Computed values

[DFT (PBEsol)] Na2MgSnSe4 (I-4), (100) surface, 6.9 Å film: specific surface energy = 0.3 J m-2
[PET-OMAD-S (machine-learned potential)] Tl₂WBr₆ (thallium tungsten bromide) (I4/m, #87), (101) facet, film thickness 17.6 Å: specific surface energy = 0.1 J m-2
[hybrid DFT (HSE06)] Y5RhPd4 (P4/mmm), (110) surface, 9.8 Å film (remark: doubtful: it includes the strain energy of another functional's geometry): specific surface energy = 1.1 J m-2
[DFT (LDA)] CaGa₄ intermetallic (I4/mmm, #139), (100) facet, film thickness 13.0 Å (remark: doubtful: it includes the strain energy of another functional's geometry): specific surface energy = 0.8 J m-2
[DFT (r2SCAN)] Zr₂In intermetallic (P6₃/mmc, #194), (112̄0) facet, film thickness 10.0 Å: specific surface energy = 1.5 J m-2
[hybrid DFT (HSE06)] HfZr₂Ti₂N₅ (hafnium zirconium titanium nitride) (Immm, #71), (001) facet, film thickness 15.6 Å (remark: doubtful: it includes the strain energy of another functional's geometry): specific surface energy = 2.8 J m-2
[DFT (LDA)] MnAu3 (I4/mmm), (100) surface, 4.0 Å film (remark: doubtful: it includes the strain energy of another functional's geometry): specific surface energy = 1.9 J m-2
[DFT (PBEsol)] high-pressure UO₃, (100) facet, film thickness 10.4 Å: specific surface energy = 0.7 J m-2
[hybrid DFT (HSE06)] BaZn₂AlSn intermetallic (I4mm, #107), (100) facet, film thickness 11.5 Å (remark: doubtful: it includes the strain energy of another functional's geometry): specific surface energy = 0.7 J m-2
[DFT (r2SCAN)] HgZn4S4Se (Imm2), (010) surface, 7.8 Å film: specific surface energy = 0.4 J m-2
[hybrid DFT (HSE06)] Mg₂Y₃In intermetallic (P4/mmm, #123), (110) facet, film thickness 10.6 Å (remark: doubtful: it includes the strain energy of another functional's geometry): specific surface energy = 1.1 J m-2
[DFT (PBEsol)] In₂TiO₃ (indium titanium oxide) (Pnma, #62), (100) facet, film thickness 17.9 Å: specific surface energy = 0.4 J m-2
[DFT (PBEsol)] Fe₂Pt₃ intermetallic (Fdd2, #43), (100) facet, film thickness 6.9 Å: specific surface energy = 1.7 J m-2
[rev-vdW-DF2] TaMo₁₀ intermetallic (C2/m, #12), (110) facet, film thickness 12.4 Å (remark: doubtful: it includes the strain energy of another functional's geometry): specific surface energy = 3.4 J m-2
[hybrid DFT (HSE06)] IrIn₂BiO₈ (iridium indium bismuth oxide) (Cmmm, #65), (010) facet, film thickness 3.5 Å (remark: not the ground state): specific surface energy = 0.7 J m-2
[DFT (r2SCAN)] Y₅Sn₃ intermetallic (I4/mcm, #140), (101) facet, film thickness 8.1 Å: specific surface energy = 1.0 J m-2
[DFT (r2SCAN)] Heusler NbNi₂Ga, (110) facet, film thickness 8.4 Å: specific surface energy = 2.0 J m-2
[PET-OMAD-S (machine-learned potential)] Hf₃Ir₃GaGe₂ (hafnium iridium gallium germanide) (P6̄2m, #189), (101̄0) facet, film thickness 22.5 Å: specific surface energy = 2.4 J m-2
[DFT (PBEsol)] Li₂RaSiS₄ (I4̄2m, #121), (100) facet, film thickness 16.5 Å: specific surface energy = 0.5 J m-2
[vdW-DF-C09] PdTl2Br2Cl4 (I4/mmm), (100) surface, 6.9 Å film (remark: doubtful: it includes the strain energy of another functional's geometry): specific surface energy = 0.3 J m-2
[DFT (PBEsol)] Ta₆Mo₅Co intermetallic (Immm, #71), (001) facet, film thickness 13.5 Å: specific surface energy = 3.1 J m-2
[DFT (r2SCAN)] Au₅Ag₄Ge (gold silver germanide) (P4/mmm, #123), (101) facet, film thickness 11.4 Å: specific surface energy = 0.9 J m-2
[DFT (LDA)] Mg2Ag3In (Cmmm), (010) surface, 6.9 Å film (remark: doubtful: it includes the strain energy of another functional's geometry): specific surface energy = 1.0 J m-2
[mBEEF] Nb3Ge2 (P4/mbm), (100) surface, 13.6 Å film (remark: doubtful: it includes the strain energy of another functional's geometry): specific surface energy = 2.2 J m-2
[MACE-MPA-0 (machine-learned potential)] Ti3WAl2C2 (P3m1), (11-20) surface, 6.0 Å film: specific surface energy = 2.5 J m-2
[hybrid DFT (HSE06)] Fe4CoSi (P4/mmm), (101) surface, 10.6 Å film (remark: doubtful: it includes the strain energy of another functional's geometry): specific surface energy = 2.1 J m-2
[PBEsol+D3(BJ)] antifluorite Mg₂C, (110) facet, film thickness 7.7 Å (remark: doubtful: it includes the strain energy of another functional's geometry): specific surface energy = 1.9 J m-2
[MACE-MPA-0 (machine-learned potential)] Y₂IrNi intermetallic (Amm2, #38), (010) facet, film thickness 11.6 Å: specific surface energy = 1.3 J m-2
[hybrid DFT (HSE06)] AcCN₂F (P2₁/m, #11), (010) facet, film thickness 6.2 Å: specific surface energy = 0.7 J m-2
[DFT (PBEsol)] Pb₃S₂Se (P2₁/m, #11), (010) facet, film thickness 8.4 Å: specific surface energy = 0.3 J m-2
[hybrid DFT (HSE06)] Ba₂CdBi₂ intermetallic (Cmc2₁, #36), (100) facet, film thickness 7.5 Å: specific surface energy = 0.6 J m-2
[r2SCAN+SOC] Pt₂B (platinum boride) (Fddd, #70), (010) facet, film thickness 10.7 Å (remark: doubtful: it includes the strain energy of another functional's geometry): specific surface energy = 1.5 J m-2